Compound, Space group, Method, Result
monoclinic TmDyRb2Se4, P2/m, r²SCAN+rVV10 shifted to the HSE06 gap, index of refraction at 589 nm for light polarized perpendicular to the ab-plane 2.31; refractive index along the b axis at 589 nm 2.45; refractive index n along [100] at λ = 589 nm 2.45
orthorhombic CdHg3S4, Pmn2_1, r²SCAN+rVV10 shifted to the HSE06 gap, refractive index n along [100] at λ = 589 nm 2.68; refractive index along the b axis at 589 nm 2.68; c-axis refractive index at 589 nm 2.71
monoclinic BaGa2GeSe6 (BGGSe), C2/c, r²SCAN+rVV10 shifted to the HSE06 gap, refractive index along the b axis at 589 nm 2.59; refractive index at 589 nm at 10° to the c axis 2.63; index of refraction at 14° to the a-axis for a wavelength of 589 nm 2.77
monoclinic Ba2BiCmO6, P2_1/c, r²SCAN shifted to the HSE06 gap, refractive index at 589 nm nearly normal to the ab plane 2.36; index of refraction at 589 nm along a principal axis tilted 19° from b 2.38; index of refraction at 19° to the a-axis for a wavelength of 589 nm 2.40
trigonal YGdCs2O4, P-3m1, r²SCAN shifted to the HSE06 gap, ordinary refractive index at 589 nm 1.98; c-axis refractive index at 589 nm 1.93
Na2MgZrTe4, P2/m, r²SCAN+rVV10 shifted to the HSE06 gap, index of refraction at 47° to the a-axis for a wavelength of 589 nm 3.06; refractive index along the b axis at 589 nm 4.16; refractive index at 589 nm at 29° to the c axis 4.36
triclinic C14H12BrN5O2, P-1, r²SCAN+rVV10 shifted to the HSE06 gap, index of refraction at 589 nm along a principal axis tilted 38° from b 1.63; index of refraction at 53° to the a-axis for a wavelength of 589 nm 1.95; refractive index at 589 nm at 38° to the c axis 2.18
tetragonal PbC4O4 (lead(II) squarate), I4_1/amd, r²SCAN shifted to the HSE06 gap, ordinary refractive index at 589 nm 1.71; c-axis refractive index at 589 nm 2.11